Computed values

With rev-vdW-DF2, we obtain for I2MoSb2W in P-6m2 an electronic DOS in a window of about ±0.2 eV centered on the Fermi energy of 0.965 states/eV per atom.
Calculations on ordered NbAs0.5P0.5 in Imm2 (+0.75% [001] uniaxial strain) with DFT (PBE) (remark: doubtful) yield an electronic DOS in a window of about ±0.2 eV centered on the Fermi energy of 0.202 states/eV per atom.
Calculations on CsCl-type CuY (under 1 GPa pressure) with SCAN yield an electronic DOS in a window of about ±0.2 eV centered on the Fermi energy of 0.537 states/eV per atom and an avg. Fermi velocity v_F of 6.430 10⁵ m/s.
With DFT (PBEsol), we obtain for Ag3Cu3Sn2 in Pm (biaxially strained by +3% in the (001) plane, cell otherwise fixed) an electronic DOS in a window of about ±0.2 eV centered on the Fermi energy of 0.297 states/eV per atom, an elastic strain energy of 19.00 meV/atom and a ⟨σ_∥⟩ (tension positive) of 5.997 GPa.
Calculations on epsilon-H2Ti with r2SCAN meta-GGA yield an electronic DOS in a window of about ±0.2 eV centered on the Fermi energy of 0.328 states/eV per atom and an avg. Fermi velocity v_F of 2.812 10⁵ m/s.
Calculations on GeScInSe4 in I-4m2 (+2% biaxial strain in the (001) plane) with DFT-LDA yield an electronic DOS in a window of about ±0.2 eV centered on the Fermi energy of 0.231 states/eV per atom.
Calculations on CuO in P4_2/mmc (with the lattice vectors of AgO) with DFT (PBE) yield an electronic DOS in a window of about ±0.2 eV centered on the Fermi energy of 0.616 states/eV per atom and an avg. Fermi velocity v_F of 2.765 10⁵ m/s.
Calculations on Zr2InC MAX phase in P63/mmc with r2SCAN meta-GGA (remark: doubtful: the average over energy may be far from the value at the Fermi level itself, and can even change the other way) yield an electronic DOS in a window of about ±0.2 eV centered on the Fermi energy of 0.264 states/eV per atom.
Calculations on GeSi2Ti2Zr in Cmmm (under 15 GPa pressure) with DFT (PBEsol) yield an electronic DOS in a window of about ±0.2 eV centered on the Fermi energy of 0.501 states/eV per atom.
Calculations on AsCe2N2 in I4/mmm (under 2 GPa pressure) with r2SCAN+rVV10 (remark: doubtful) yield an electronic DOS in a window of about ±0.2 eV centered on the Fermi energy of 0.518 states/eV per atom.
Calculations on ordered Sn0.4Si0.6 in Imm2 with DFT (PBEsol) (remark: doubtful) yield an electronic DOS in a window of about ±0.2 eV centered on the Fermi energy of 0.054 states/eV per atom.
Calculations on Au3Cu4 in Imm2 ((001) biaxial strain, ε = -1%) with DFT (PBE) yield an electronic DOS in a window of about ±0.2 eV centered on the Fermi energy of 0.272 states/eV per atom.